Simulation summary

substitutional Mg at the Ir site 4.4 Å below the Al/Ir-terminated IrAl(110) surface
functional: rev-vdW-DF2
height of Mg above the clean surface's top atoms: -4.34 Å
displacement of Mg from the lattice site: 0.09 Å
distance from Mg to the nearest Al: 2.68 Å
distance from Mg to the nearest Ir: 2.90 Å
Bader charge of Mg: 1.51 e
largest displacement of a host atom: 0.13 Å

O2Zr (Pca21), substitutional vanadium impurity at the zirconium site
functional: hybrid DFT (HSE06)
remark: less sure for a partly filled d or f shell; the host's gap may be too narrow; this method missed its lab check
transition level above valence band (+1/0): 1.86 eV
transition level below conduction band (+1/0): 3.67 eV
transition level above valence band (0/-1): 2.58 eV
transition level below conduction band (0/-1): 2.95 eV
transition level above valence band (-1/-2): 4.39 eV
transition level below conduction band (-1/-2): 1.14 eV

aqueous-phase conversion of [Mn(OH)3(H2O)]⁻ to [Mn(OH)4]²⁻ with release of H⁺
functional: ωB97M-V/SMD//B3LYP-D4 with no outer waters and a literature proton hydration energy
remark: this method missed its lab check; the method's mean absolute error on like measurements is 4.1 log units
pKa at 25 °C: 15.1
standard Gibbs energy of reaction at 25 °C: 86.3 kJ/mol

reaction Mo(CO)(PF3)(g) + e⁻ → Mo(CO)⁻(g) + PF3(g)
functional: ωB97M-V//ωB97X-D3(BJ)
remark: not checked against measurements; a ground state's spin is unsure; spin-contaminated
thermochemical threshold energy at 0 K: 0.58 eV